According to scalar-relativistic PBE0, an isolated pair of neutral Mn and Fe atoms (lowest electronic state found, classical scattering by the repulsive part of the potential, by centre-of-mass energy) (remark: not checked against measurements) has a momentum-transfer cross section at 100 eV of 2.85 Å², a momentum-transfer cross section at 300 eV of 1.81 Å², a momentum-transfer cross section at 1000 eV of 1.00 Å² and a momentum-transfer cross section at 3000 eV of 0.530 Å².
According to optB88-vdW//rev-vdW-DF2, CH$_3$C(N)NH* on Co(0001) (remark: the same calculation in rev-vdW-DF2 missed its lab check) has an E$_f$ [CH$_4$(g)/NH$_3$(g)/H$_2$(g) reference] of 1.65 eV.
At the DD-PBE0 on HSE06 geometries level, Zr on Hf's site in monoclinic HfO2 [P21/c] (charge -1, spin 1/2, about C1 symmetry, nucleus: Hf with 7 O at 2.04 to 2.26 Å, 3.41 Å from the atom with the most spin) shows a Voronoi spin population of the atom of 0.005 electrons.
According to transition-state theory on r²SCAN+rVV10, the reaction ZnEt2 → ZnC2H5* + C2H5* (ZnEt2 = diethylzinc) on clean molybdenum (110) surface (1.12 nm² cell, gas at 10 Pa) (remark: this method missed its lab check on sticking probabilities; from a constrained structure, not a true saddle; with estimated vibrations) has a log10 of the forward prefactor in s⁻¹ at 250 °C, with the adsorbed state as the initial state of 12.5 and a decadic logarithm of the rate coefficient in s⁻¹ for reaction out of the adsorbed state at 250 °C of -9.2.